MoCr2W3N6 (space group R3, rhombohedral) by DFT (PBEsol) -> cell volume per atom 9.3 A^3/atom
NiFeSi2 (space group P21, monoclinic) by PET-OMat-S (machine-learned potential) -> cell volume per atom 11.0 A^3/atom